- CaCuO2 in P4/mmm, #123, Ta substitutional on Ca, sublattice concentration 1/8: vdW-DF-cx (remark: doubtful: it includes the strain energy of another functional's geometry) energy of substitution -0.2 eV
- kotulskite (PdTe), Zr substitutional on Pd, sublattice concentration 1/16: SevenNet-0 (machine-learned potential) energy of substitution -1.4 eV
- Cs3RbS2 in P-4m2, #115, O substitutional on S, sublattice concentration 1/16: MACE-MPA-0 (machine-learned potential) energy of substitution 0.5 eV
- Mg2ZrFeRh4 in P4/mmm, #123, Cd substitutional on Mg (site 2 of 2), sublattice concentration 1/8: GGA-PBEsol energy of substitution 0.5 eV
- Ba5Ta4O15 in P-3m1, Re substituting for Ta (3-fold site), 1 in 4: SevenNet-0 (machine-learned potential) energy of substitution 5.3 eV
- Pb2SeTe in Pm, #6, As substitutional on Te (site 3 of 3), sublattice concentration 1/6: DFT-LDA (remark: doubtful) energy of substitution 0.8 eV
- Pt5Pd7 in Cm, #8, Ag substitutional on Pd (site 4 of 7), sublattice concentration 1/21: GGA-PBEsol energy of substitution 0.2 eV
- MgS2O7 in P-1, #2, vanadium substitutional on S (4-fold site), sublattice concentration 1/8: HSE energy of substitution -1.2 eV
- Zr2Ni2P3 in P-1, #2, Au substitutional on Ni (site 1 of 2), sublattice concentration 1/8: HSE (remark: doubtful: it includes the strain energy of another functional's geometry) energy of substitution 1.9 eV
- Y2Ir3Ga in P6_3/mmc, #194, Si substitutional on Ga, sublattice concentration 1/6: PET-OMat-S (machine-learned potential) energy of substitution -0.7 eV
- Ta3B2 in P4/mbm, #127, Ni substitutional on Ta (6-fold site), sublattice concentration 1/18: SevenNet-l3i5 (machine-learned potential) energy of substitution 2.3 eV
- In8PAs7 in Cm, #8, Se substitutional on As (site 4 of 7), sublattice concentration 1/21: PET-OMAD-S+D3(BJ) (machine-learned potential) energy of substitution -0.5 eV
- CdHgZnS3 in P2_1, #4, Sn substitutional on Hg, sublattice concentration 1/6: HSE (remark: doubtful: it includes the strain energy of another functional's geometry) energy of substitution 0.6 eV
- C15 TiCo2, Hf substitutional on Ti, sublattice concentration 1/8: r2SCAN+rVV10 energy of substitution -0.2 eV
- chalcopyrite-type CuPN2, Bi substitutional on Cu, sublattice concentration 1/8: SevenNet-l3i5 (machine-learned potential) energy of substitution 3.4 eV
- NiGaSn in F-43m, #216, Ge substitutional on Ga, sublattice concentration 1/8: HSE energy of substitution 0.5 eV
- MgZn7S7Se in P3m1, #156, N substitutional on S (site 6 of 7), sublattice concentration 1/21: GGA-PBEsol energy of substitution 3.3 eV
- SrRhZnIn in R3m, #160, Au substitutional on Rh, sublattice concentration 1/8: r2SCAN+SOC (remark: doubtful: it includes the strain energy of another functional's geometry) energy of substitution -0.3 eV
- CsCl-type CoSi in Pm-3m, Al substituting for Co, 1 in 16: GGA-PBEsol energy of substitution 2.7 eV
- NbSnS2Se2 in P-3m1, #164, Fe substitutional on Sn, sublattice concentration 1/4: rVV10 energy of substitution 0.2 eV
- LuSBr in Pmmn, #59, Se substitutional on S, sublattice concentration 1/8: r2SCAN+D3(BJ) energy of substitution 0.6 eV
- In3Al2P5 in Cm, Pb substituting for Al (site 1 of 2), 1 in 6: r²SCAN energy of substitution 2.0 eV
- Mo3Co3Al2 in R32, #155, In substitutional on Al, sublattice concentration 1/8: MACE-MPA-0 (machine-learned potential) energy of substitution 1.1 eV
- inverse perovskite Sr3SnO, Ca substitutional on Sr, sublattice concentration 1/24: HSE energy of substitution -0.1 eV